First-principles data

## N on O's site in amorphous InGaZnO4, mean over 4 sites with 3 In + 1 Zn around the replaced O
HSE06 results
remark: a learned potential made the glass; not checked against measurements, and a related check on crystals missed; the RPA puts such levels lower in energy
charge-state transition level (+/-) under the CBM: 1.35 eV

## the gas-phase dissociative electron attachment e⁻ + AlH3(OMe2) → AlH2(OMe2) + H⁻
PBE0-D3(BJ)//ωB97X-D3(BJ) results
remark: not checked against measurements
thermochemical onset at 0 K: 2.94 eV

## wurtzite zinc oxide (space group P63mc, hexagonal), Zn-site Ca, neutral, 1e20 defects/cm³
HSE06 (partly with r2SCAN force constants) + T-matrix and Boltzmann transport results
remark: the same calculation in r2SCAN missed its lab check
mean rate of pure mass-difference scattering of phonons by defects at 1.5 THz: 0.12 ns⁻¹
mean rate of pure mass-difference scattering of phonons by defects at 2 THz: 0.37 ns⁻¹
mean rate of pure mass-difference scattering of phonons by defects at 3 THz: 3.6 ns⁻¹
mean rate of pure mass-difference scattering of phonons by defects at 4 THz: 11 ns⁻¹

## a-SiO2 slab with 4.1 surface OH per nm², inhibitor layer of HCOOH (bound by HCOOH + OH* → CHO2* + H2O), 1.45 nm² cell
ωB97M-V//r2SCAN+rVV10 results
remark: r2SCAN+rVV10 missed its lab check on layers' densities and losses; one patch of a glass that a learned potential made; the full layer is unfavourable at 200 °C and 100 Pa; the slab has a lower form
incremental reaction energy per molecule from 3.4 to 4.1 molecules per nm²: 0.39 eV

## 4H-silicon carbide, defect pair of Si-site B and O at an interstitial site, 4H polytype, charge 0, spin 1/2, on the hexagonal site of Si, about C1 symmetry, nucleus: C with 3 Si at 1.82 to 1.86 Å, with the most spin
HSE06 results
¹³C isotropic hyperfine parameter a_iso: 89.4 MHz
dipolar ¹³C hyperfine coupling constant T (A∥ = a_iso + 2T): 63.2 MHz
atomic spin population (Voronoi partitioning): 0.680 electrons
Ns↑ − Ns↓ in the atom's PAW sphere: 0.025 electrons
p-projected spin magnetization within the atom's PAW sphere: 0.356 electrons

## reaction CH2CH2CCCHCHC* + O* → CHCH2CCCHCHC* + OH* on the Ir(211) surface
rev-vdW-DF2 results
remark: this method missed its lab check
activation energy relative to the separately adsorbed reactants: 1.42 eV

## otherwise H-terminated Si(001)-(2×1) with rebonded SB steps, reaction GeH4(g) → GeH3* + H* (dissociative adsorption) at the two atoms of the upper terrace's last dimer (bare Si and bare Si), 4.73 nm² cell
r2SCAN+rVV10 results
r(Ge-Si), bond formed, in the product geometry: 2.38 angstrom
r(H-Si), bond formed, in the product geometry: 1.49 angstrom

## clean Ru(0001), reaction Ru(dmbd)(CO)3 → C9H9O3Ru* + H* (by C-H scission; Ru(dmbd)(CO)3 = tricarbonyl(2,3-dimethylbutadiene)ruthenium) at a full inhibitor layer of 3-hexyne (bound by hexyne → C6H9* + ½ H2; 3.2 per nm²), less one molecule per cell,, 1.57 nm² cell
rev-vdW-DF2//r2SCAN+rVV10 results
remark: not checked against measurements
transition-state energy referenced to the reactants at infinite separation: 1.00 eV
activation barrier from the adsorbed state: 1.46 eV
shift of the transition-state energy by the inhibitor, inhibited less uninhibited surface, each at its best site: 4.18 eV

## clean copper (111) versus OH-terminated amorphous HfO2 (6.7 OH/nm²), initial uptake of bis(cyclopentadienyl)dimethylhafnium after the inhibitor (dimethylamino)trimethylsilane (100 Pa; a layer with a one-molecule gap in each cell wherever it stays), precursor at 10 Pa
transition-state theory on r2SCAN+rVV10 (no better than guessing on published processes) results
remark: this method missed its lab check on sticking probabilities; first steps on ideal surfaces, not a film's selectivity; one patch of a glass that a learned potential made; the limits are for a further step that takes 1 s or no time; this approach missed its lab check on selectivity; uptake on Cu(111) may be too high; uptake on HfO2 is rough
lower bound on log10 of the ratio of uptake rates, Cu(111) to HfO2, at 150 °C: 1.6
lower bound on log10 of the ratio of uptake rates, Cu(111) to HfO2, at 250 °C: 0.2
upper estimate of log10 of the uptake rate on Cu(111) relative to HfO2 at 150 °C: 6.3
upper estimate of log10 of the uptake rate on Cu(111) relative to HfO2 at 250 °C: 5.3

## H abstraction from adsorbed AlH2(N(CH3)2), giving AlH(N(CH3)2)* + H*, on Al-terminated Al3Ti(110)
r2SCAN+rVV10//rev-vdW-DF2 results
remark: the same calculation in rev-vdW-DF2 missed its lab check
activation energy from the adsorbed reactant: 0.43 eV
transition-state energy relative to the gas-phase reactant: -2.09 eV

## β-Si3N4(0001) with 6.0 NH2 and 6.0 NH per nm², band of the scissor of NH2 bonded to Si (3 modes per cell) at the reacting site after the step N-H* + Hf(NEtMe)4 → N-Hf(NEtMe)3* + HNEtMe, 1.5 nm² cell
rev-vdW-DF2 results
remark: not checked against measurements; the product may have lower forms
integrated IR absorption intensity per cell, polarised along the surface normal: 49 km/mol

## wet-etch step in which HF in water breaks the Si-O bond of SiF3-OGe(OH)3 (cluster model of the oxide formed on SiGe), 3 further explicit waters, etchant at 1 mol/L, associative path
ωB97M-V/SMD//B3LYP-D4 results
remark: this method missed its lab check
G(INT3, adduct) − G(separated reactants) at 25 °C: -4.8 kJ mol⁻¹
ΔG of adduct intermediate IM4 with respect to the separate reactants at 25 °C: 14.8 kJ mol⁻¹
Gibbs energy change from the separated reactants to the fifth transition state (Si–O bond rupture) at 25 °C: 20.0 kJ mol⁻¹
relative Gibbs energy of the post-reaction complex (25 °C, separated reactants as zero): 2.0 kJ mol⁻¹